compound  space group  system  method  result
Bi3AlBa3  Cmce  H_i center  r2SCAN+rVV10, against HSE06's band edges  defect's donor level, below the conduction-band bottom 0.55 eV; defect's acceptor level, above the valence-band top 0.21 eV; defect's deepest level, from the nearer band edge 0.21 eV; formation energy of interstitial H⁺ at the valence-band top 0.92 eV
Sn4Ag3Li5O12  C2/m  Pd_Ag center  r2SCAN+rVV10, against HSE06's band edges  defect's donor level, below the conduction-band bottom 1.92 eV; defect's acceptor level, above the valence-band top 1.94 eV; defect's deepest level, from the nearer band edge 0.93 eV; peak energy of the acceptor's emission 1.57 eV; defect's classical barrier to capture 1.79 eV
BTe  P6_3/mmc  H_i center  r2SCAN+rVV10, against HSE06's band edges  defect's donor level, below the conduction-band bottom 1.08 eV; defect's acceptor level, above the valence-band top 0.57 eV; defect's deepest level, from the nearer band edge 0.57 eV; formation energy of interstitial H⁺ at the valence-band top 1.50 eV
LaB3O6  C2/c  H_i center  r2SCAN, against HSE06's band edges  defect's donor level, below the conduction-band bottom 3.72 eV; defect's acceptor level, above the valence-band top 3.67 eV; defect's deepest level, from the nearer band edge 3.67 eV; formation energy of interstitial H⁺ at the valence-band top, from H2 gas -1.89 eV